We ran HSE06 on IrRu8 [I4/mmm] (remark: doubtful: it includes the strain energy of another functional's geometry) and found that its ΔH_f is 0.11 eV atom⁻¹.
When Zn substituting for Mg (site 3 of 3) in Mg5In [C2/m] (1 in 45) is calculated with LDA (remark: doubtful: it includes the strain energy of another functional's geometry), the ΔE_sub is 0.13 eV.
We ran PBEsol on LiCdBO₃ (001) [P-1, No. 2] (11.0 Å slab) and found that its VBM depth below vacuum is 6.03 eV.
When S substituting for Se (site 1 of 4) in Pt5Se8Te2 [P-1] (1 in 16) is calculated with r2SCAN+D3(BJ), the cell parameter a is 3.785 angstrom, the lattice parameter b is 8.422 angstrom, the length of lattice vector c is 11.11 angstrom, the average distance from the impurity site to the 3 nearest atoms is 2.425 angstrom and the per-atom volume change ΔV/V_0 is -0.234 %.
When Ti₂Mo₂N₃ (100) [I4/mmm, No. 139] (6.3 Å slab) is calculated with vdW-DF3-opt1 (remark: doubtful: it includes the strain energy of another functional's geometry), the surface energy per unit area is 2.07 J m⁻².
When the (001) surface of Pd4Ag5 [I4/mmm] (6.0 Å film) is calculated with r2SCAN (remark: doubtful), the density of states within about 0.2 eV of the Fermi energy is 0.500 states/eV per atom.
When Vac(P)⁰ (site 6 of 6) in ordered In₀.₅Ga₀.₅P₀.₇₅As₀.₂₅ [Pm, No. 6] (32-atom simulation cell, with respect to the elemental phases) is calculated with HSE06 (remark: doubtful: it includes the strain energy of another functional's geometry), the E_form is 2.67 eV.
When ordered Mg₀.₅Cd₀.₂₅Hg₀.₂₅Se (11-20) [P3m1, No. 156] (10.7 Å slab) is calculated with PBEsol, the VBM depth below vacuum is 5.67 eV.